First-principles data

[SevenNet-l3i5 (machine-learned potential)] CuAl5 (P-1): volume = 15.5 Å³/atom
[GGA-PBEsol] ordered Hg0.25Mg0.75Te0.75Se0.25 (Pm): hole mass (harmonic mean over directions) = 0.240 m_e, shear modulus (Hill average) = 12.68 GPa, Young's modulus (Hill average) = 34.32 GPa, highest zone-centre vibration of the computed cell = 289.5 cm⁻¹, energy of mixing from HgMg3Te4 and HgMg3Se4 in the Amm2 structure = 13.54 meV/atom, Poisson's ratio (Hill average) = 0.353
[r2SCAN+D3(BJ)-ATM] Al4CO4 (Cmc21), +1% biaxial strain in the (001) plane: lowest optical phonon at the zone centre (negative if imaginary) = 160.0 cm⁻¹, mean electronic relative permittivity = 3.149, long-wavelength refractive index (mean over directions) = 1.774; vs observed: unstrained Al4CO4 (orthorhombic): refractive index = 1.985 (at 589 nm, least principal value)
[HSE] Hg2Zn4S5Se (R3m), +2% equibiaxial strain in (0001): lattice constant a = 4.056 Å, lattice constant c = 58.09 Å, density = 5.431 g/cm³, mean distance to the nearest neighbour = 2.395 Å, shortest distance from Se to its first shell of neighbours = 2.476 Å, longest distance from Se to its first shell of neighbours = 2.644 Å
[PET-OMat-S (machine-learned potential)] Fe4PdPt3 (I4/mmm): volume = 13.9 Å³/atom
[HSE] ordered RbK0.5Na0.5PtC2 (Cm): mean electron mass = 0.31 m_e
[r²SCAN] Tl3FBr2 (Immm): density = 7.024 g/cm³, mean distance to the nearest neighbour = 3.018 Å, lattice constant a = 4.318 Å, lattice constant b = 6.395 Å, lattice constant c = 13.56 Å, mean distance from the F site to its 6 nearest neighbours = 2.926 Å
[HSE] HgBeZn2S2Se2 (P2), shear strain of +4.5% between the [001] and [010] directions: theoretical smallest direct gap = 2.061 eV, energy relative to the unstrained cell = 5.523 meV/atom, shear stress = 1.848 GPa